{"compound": "polar Pca2₁ HfO2 with cation-site fractions of 3.12% La and 3.12% P", "system": "no applied stress, one SQS realization with cell contents Hf30LaPO64", "method": "GGA-PBEsol", "remark": "not checked against measurements", "Hill bulk modulus [GPa]": 200, "Hill shear modulus [GPa]": 97}
{"compound": "neodymium-doped HfO2 in the polar Pca2_1 phase, Nd on 6.25% of cation sites with compensating V_O on 1.56% of O sites", "system": "(001)-oriented film at 0% epitaxial strain, biaxial, one Hf30Nd2O63 special quasirandom structure, uniform switching through the t-phase", "method": "r²SCAN", "remark": "the same calculation in r2SCAN+rVV10 missed its lab check; the tetragonal structure is distorted; real films switch at far lower fields", "intrinsic coercive field from the path's steepest slope (forward) [MV/cm]": 16.9, "intrinsic coercive field from the path's steepest slope (backward) [MV/cm]": 11.2}
{"compound": "amorphous In-Zn mixed oxide with a molar In-to-Zn ratio of 1:3", "system": "O atom (bonded to 4 Zn at 1.93 to 2.04 Å), pristine structure from quench run 5", "method": "HSE06 on r²SCAN geometries", "remark": "such values missed their lab check; a learned potential made the glass", "quadrupole coupling C_Q of ¹⁷O [MHz]": -1.91}
{"compound": "molybdenite (MoS2)", "space_group": "P63/mmc, #194", "system": "oxygen incorporated on the sulfur sublattice neighboring titanium incorporated on the molybdenum sublattice, 2H polytype, at the measured lattice, charge -2, atom: Ti with 1 O at 2.02 Å and 5 S at 2.41 to 2.42 Å, part of the defect", "method": "r²SCAN ΔSCF", "remark": "such values missed their lab check, which had only other elements", "core-level Ti 2p binding-energy shift (relative to Ti on Mo's site at charge -2) [eV]": 0.22, "initial-state part of the Ti 2p shift (relative to Ti on Mo's site at charge -2) [eV]": 0.22, "final-state (screening) part of the Ti 2p shift (relative to Ti on Mo's site at charge -2) [eV]": 0.00}
{"compound": "[WO2F(OH)3]³⁻ dissolved in water", "system": "octahedral coordination, spin doublet", "method": "ωB97M-V/SMD//B3LYP-D4 with 12 explicit outer waters", "total intrinsic atomic orbital charge on the outer waters [e]": -0.93}
{"compound": "amorphous In-Ga-Zn oxide (In:Ga:Zn = 2:1:3)", "system": "nearest metal to an H on metal at an O vacancy holding one H (charge +1)", "method": "HSE06 on r²SCAN geometries", "remark": "such values missed their lab check; a learned potential made the glass; some sites include a lasting rearrangement of the glass", "size of the quadrupole coupling C_Q of ⁶⁷Zn (mean over 10 sites where that is Zn) [MHz]": 20.1, "size of the quadrupole coupling C_Q of ⁶⁷Zn (lowest of 10 sites where that is Zn) [MHz]": 9.6, "size of the quadrupole coupling C_Q of ⁶⁷Zn (highest of 10 sites where that is Zn) [MHz]": 29.8, "scatter (1σ) of the size of the quadrupole coupling C_Q of ⁶⁷Zn (over 10 sites where that is Zn) [MHz]": 7.1}
{"compound": "HfZrO4", "space_group": "Pc", "system": "Ga on Hf's site next to Sc on Hf's site, polar orthorhombic phase, Hf and Zr in alternate (001) planes, charge -1, spin 1/2, about C1 symmetry, nucleus: Sc with 7 O at 2.05 to 2.41 Å, part of the defect, 2.41 Å from the atom with the most spin", "method": "HSE", "remark": "transition-metal guests' couplings missed their lab check; this charge is never the stable one", "principal ⁴⁵Sc hyperfine value (smallest in size) [MHz]": -6.73, "principal ⁴⁵Sc hyperfine value (middle in size) [MHz]": -8.73, "principal ⁴⁵Sc hyperfine value (largest in size) [MHz]": -8.99, "core-polarization part of the isotropic ⁴⁵Sc hyperfine coupling [MHz]": 0.87}
{"compound": "gaseous AlClBr2", "system": "name: dibromochloroaluminium", "method": "binary-encounter-Bethe (BEB) theory on G0W0 levels//ωB97X-D3(BJ)", "remark": "not checked against measurements", "total electron-impact ionization cross section at 12 eV [Å²]": 0.212, "total electron-impact ionization cross section at 15 eV [Å²]": 2.40, "total electron-impact ionization cross section at 20 eV [Å²]": 6.21, "total electron-impact ionization cross section at 30 eV [Å²]": 10.8, "total electron-impact ionization cross section at 50 eV [Å²]": 13.9, "total electron-impact ionization cross section at 70 eV [Å²]": 14.1}